Computed values

Calculations on the reaction acetone → C3H5O* + H* (by C-H scission) on Mo (110), bare (1.12 nm² of surface per supercell) with r2SCAN+rVV10 yield a Bader charge of the reacting C atom at the transition state of -0.15 e and a Bader charge of the reacting H atom at the transition state of -0.22 e. Calculations on a slab model of the monoclinic ZrO2 (001) surface (P21/c, free-standing, 6 cation layers) (uncapped, biaxial strain: -1.5%) with r2SCAN on r2SCAN+rVV10 geometries (remark: not checked against measurements) yield a surface energy (mean of both faces, relative to the equally strained crystal) of 1.5 J/m², an energy relative to the bulk monoclinic (P21/c) phase without strain of 433.8 meV per cation, an energy of the equally strained crystal that it was cut from relative to the bulk monoclinic (P21/c) phase without strain of 24.6 meV per cation and a magnitude of the difference between its faces' vacuum levels of 0.00 eV. With ωB97M-V//ωB97X-D3(BJ), we obtain for the gas-phase ligand exchange RhCl(CO)2 + BH3 → RhH(CO)2 + BH2Cl a Eckart tunneling factor at the highest transition state (100 °C) of 1, a Eckart tunneling factor at the highest transition state (200 °C) of 1, a Eckart tunneling factor at the highest transition state (300 °C) of 1 and a Eckart tunneling factor at the highest transition state (400 °C) of 1. Calculations on AlMe3 adsorbed on hydroxylated bixbyite Y2O3(111), with 3.1 bridging OH per nm² (coverage 0.52 × 10¹⁴ cm⁻², molecular state) with ωB97M-V//r2SCAN+rVV10 (remark: not checked against measurements) yield an adsorption energy (against half a free Al2Me6 molecule) of -2.31 eV.